Q: What does rSCAN give for TaRu2 (Fd-3m)?
A: The DOS near E_F (about ±0.2 eV) is 1.186 states/eV per atom.

Task: estimate the DFT (PBEsol) result for RuNbO4 (#65).
Answer: DOS near E_F (about ±0.2 eV) 0.685 states/eV per atom, spin polarization around the Fermi energy -21.20 % and maximum spin magnetic moment on a single atom 0.302 μB

Task: estimate the DFT (PBE) result for NbMoN2 (#25) (cell parameters taken from WMoN2).
Answer: DOS near E_F (about ±0.2 eV) 0.401 states/eV per atom and Fermi-surface average of v_F 4.607 10⁵ m/s

Q: What does DFT (PBEsol) give for Cu2MgSiO4 (P-3m1) (remark: doubtful)?
A: The DOS near E_F (about ±0.2 eV) is 0.319 states/eV per atom.

Q: What does DFT (PBEsol) give for Sr2TiNbO6 (#123) (remark: doubtful: the k-mesh, or the interpolation on it, may be too coarse)?
A: The DOS near E_F (about ±0.2 eV) is 0.203 states/eV per atom.

Q: What does revTPSS give for InS (Fm-3m) (at 1 GPa)?
A: The DOS near E_F (about ±0.2 eV) is 0.488 states/eV per atom.

Task: estimate the TPSS result for cubic barium plumbate (remark: doubtful).
Answer: DOS near E_F (about ±0.2 eV) 0.099 states/eV per atom

Task: estimate the DFT-LDA result for LaBiFe2O6 (#146) (NM calculation).
Answer: DOS near E_F (about ±0.2 eV) 1.294 states/eV per atom